With HSE06, we obtain for oxygen vacancy (V_O) in amorphous indium gallium oxide with In:Ga = 3:1 (average over 3 sites, each O site surrounded by 1 In + 2 Ga) (remark: a learned potential made the glass; not checked against measurements; the RPA puts such levels lower in energy; leaves out sites that trap nothing; some of its traps are shallow in r2SCAN, and may ionise in a larger cell) a (0/2+) defect level below the bottom of the conduction band of -0.45 eV, a thermodynamic transition level ε(+2/0) measured downwards from the CBM, after any downhill hop in each charge state of -0.63 eV and a +2/0 charge transition level below the conduction-band edge, without any site change between charge states of -0.29 eV. Calculations on nitrogen substituting for oxygen in amorphous InGaZnO₄ (O site coordinated by one Ga (1.86 Å), one In (2.17 Å) and two Zn (2.18, 2.19 Å) in the pristine host) with HSE06 (relaxed in HSE06) (remark: a learned potential made the glass; not checked against measurements, and a related check on crystals missed; the RPA puts such levels lower in energy; one site in one model) yield a (−/+) defect level below the bottom of the conduction band of 0.58 eV. Calculations on an adatom of N on free-standing monolayer h-BN with HSE06 (remark: the conduction band edge is a weakly bound state; such values missed their lab check) yield a donor ionization energy (0/+) of 5.38 eV and a (−/0) defect level below the bottom of the conduction band of 3.18 eV. Calculations on interstitial O in non-crystalline In-Zn oxide of metal ratio In:Zn = 1:1 (at a site where it rests at charge 0 as a peroxide ion, with O bonded to Zn at 2.16 Å, In at 2.18 Å, In at 2.30 Å, and O bonded to Zn at 2.16 Å, In at 2.16 Å, In at 2.39 Å) with r2SCAN (remark: a learned potential made the glass; not checked against measurements, and a related check on crystals missed; a single hole may be bound too weakly; one site in one model; a lower form of another sort isn't counted) yield a (−/0) defect level below the bottom of the conduction band of 0.18 eV, a (2−/−) defect level below the bottom of the conduction band of 0.98 eV, an acceptor ionization energy (−/0) of 0.81 eV and a (2−/−) defect level above the top of the valence band of 0.01 eV.